{"compound": "Sn4Ni3(10-11)", "space_group": "R-3m", "system": "10.5 Å thick film", "method": "optB86b-vdW", "remark": "doubtful: it includes the strain energy of another functional's geometry", "surface energy σ [J/m²]": 1.1}
{"compound": "SnPb5S6(010)", "space_group": "C2/m", "system": "18.7 Å thick film", "method": "LDA", "remark": "doubtful: it includes the strain energy of another functional's geometry", "surface energy σ [J/m²]": 0.6}
{"compound": "AlLa3O(100)", "space_group": "Cmcm", "system": "3.8 Å thick film", "method": "GGA-PBEsol", "surface energy σ [J/m²]": 0.9}
{"compound": "GaZn2Ir3(010)", "space_group": "Cmmm", "system": "6.4 Å thick film", "method": "GGA-PBEsol", "surface energy σ [J/m²]": 2.1}
{"compound": "Pd2Te(001)", "space_group": "I4/mmm", "system": "12.3 Å thick film", "method": "rev-vdW-DF2", "remark": "doubtful: it includes the strain energy of another functional's geometry", "surface energy σ [J/m²]": 1.4}
{"compound": "BiInO2(10-10)", "space_group": "P63/mmc", "system": "5.8 Å thick film", "method": "r²SCAN", "surface energy σ [J/m²]": 0.7}
{"compound": "ordered Sn0.75Ge0.25Se(110)", "space_group": "P2/c", "system": "10.5 Å thick film", "method": "HSE06", "remark": "doubtful: it includes the strain energy of another functional's geometry", "surface energy σ [J/m²]": 0.1}
{"compound": "L12 Pd3Y(111)", "space_group": "Pm-3m", "system": "4.7 Å thick film", "method": "MEAM (force field)", "surface energy σ [J/m²]": 2.4}